Computed values

Formula, Symmetry, System, Method, Remark, Calculated band gap [eV]
V4CoAg, P4/mmm, on the lattice of Ti4CoAg, WC, -, 0.00
GaInZrSc, "P4mm, No. 99", -, OFR2, -, 0.00
AlGaCu, "F-43m, No. 216", -, mBEEF, -, 0.00
BaMgAu2Al2, P-3m1, -, DFT (PBEsol), -, 0.00
hexagonal FeInO3, "P63/mmc, No. 194", at 12 GPa, hybrid DFT (HSE06), not the ground state; doubtful, 1.92
RhTiAs, "F-43m, No. 216", uniaxial strain ε = +2% along [111], B1WC, -, 1.70
Zr3TiSSe7, "P3m1, No. 156", +1% (0001) biaxial strain, HISS+SOC, -, 0.98
InGa3NP2As, Pmm2, "+3% biaxial strain in the (001) plane, other dimensions held", GW (G₀W₀@r2SCAN), -, 0.51